Calculated properties

polar o-HfO$_{2}$ with 12.5% of the cations replaced by Ce, (111) film at +2% biaxial strain, one quasi-random Hf28Ce4O64 cell, uniform polarization reversal through the tetragonal structure / r²SCAN (remark: not checked against measurements) / polarization reversal barrier 43.4 meV per formula unit / energy difference between the reversed and initial states at fixed dopant positions -2.4 meV per formula unit / P$_{sp}$ (half the switching charge along c) 41.0 μC/cm²
RuAl (space group Pm-3m), Nb on Ru's site / r²SCAN (remark: not checked against measurements) / Nb impurity formation energy, referenced to bulk Nb and bulk Ru 0.57 eV
Sb at the coincidence interface of Cu(111) with Ti-terminated TiN(111), one solute atom per 0.66 nm², matched at 4:3 surface cells, rotated by 30°, TiN strained by -2.4% and -2.4% / r²SCAN (remark: not checked against measurements; an idealized interface, with no sites tried inside the TiN) / segregation energy at the most stable site, relative to a substitutional site in bulk Cu (negative = favorable segregation) -0.52 eV
elementary step SiF$_{3}$CH$_{3}$* → SiF$_{2}$CH$_{3}$* + F* on the Si-terminated (210) surface of HfSi (cell with b < c < a) / harmonic transition-state theory on RPBE//rev-vdW-DF2 (remark: DFT didn't follow the whole path) / log10 k$_{f}$(200 °C) in s⁻¹ 5.8 / log10 k$_{f}$(300 °C) in s⁻¹ 6.9 / log10 k$_{f}$(400 °C) in s⁻¹ 7.8 / log10 of the reverse rate constant in s⁻¹ at 300 °C, per site at unit coverages 4.0 / log10 of the fraction of gas-phase collisions with the surface that lead to reaction at 300 °C -9.5
amorphous Ga$_{2}$O$_{3}$, O atom (bonded to 3 Ga; 2.48 Å from the defect) at interstitial H (charge -1; as H on metal; nearest metals Ga at 1.5 Å, Ga at 2.5 Å, Ga at 2.8 Å, Ga at 3.0 Å and Ga at 3.2 Å) / r²SCAN (remark: such values missed their lab check; a learned potential made the glass; usually not the lowest form at this charge; includes a lasting rearrangement of the glass) / ¹⁷O quadrupolar coupling constant C_Q 5.93 MHz / asymmetry η$_{Q}$ of the quadrupole coupling tensor 0.32
m-Hf$_{0.5}$Zr$_{0.5}$O$_{2}$ (-101) slab in vacuum (P21/c, 8 cation layers), Hf and Zr in alternate planes, with 5 H2O taken up on each face per 35 Å² cell / one-shot HSE06 on r2SCAN+rVV10 orbitals and geometries (remark: not checked against measurements; some molecules are loosely bound and turn easily; sensitive to the arrangement of H; the k-mesh can miss a band edge) / electron affinity E$_{vac}$ − E$_{C}$ (avg. of both sides) 1.19 eV
acid hydrolysis of the Ge–O bond in the GeO$_{2}$ cluster model Ge(OGeH$_{3}$)$_{2}$(OH)-OGeH$_{3}$ by aqueous H$_{3}$O⁺, 3 further explicit waters, etchant at 1 mol/L, associative path / r2SCAN-D4/SMD//B3LYP-D4 (remark: this method missed its lab check; probably too high, as the hydronium must stay beside the bond) / free energy of the pre-reaction complex with respect to the isolated reactants at 25 °C 11.7 kJ mol⁻¹ / first transition-state free energy with respect to infinitely separated reactants (germanium–oxygen bond formation and hydrogen transfer, 25 °C) 37.2 kJ mol⁻¹ / Gibbs free energy of the first intermediate (adduct) relative to the separated reactants at 25 °C 31.9 kJ mol⁻¹ / second-intermediate free energy referenced to the free reactants (adduct, 25 °C) 34.0 kJ mol⁻¹ / ΔG(INT3, adduct) vs. separated reactants at 25 °C 44.2 kJ mol⁻¹ / ΔG(INT4) vs. separated reactants (adduct, 25 °C) 38.2 kJ mol⁻¹
MoSSe bilayer sliding from AbA BcB to AbA CaC stacking, lower layer S-Mo-Se and upper layer Se-Mo-S from the bottom, under a vertical pressure of 8 GPa, sites lettered from the bottom, anions in capitals / rev-vdW-DF2 (remark: the same calculation in r2SCAN+rVV10 missed its lab check; sensitive to the choice of valence shells) / shear soliton width (Frenkel-Kontorova model) 1.96 nm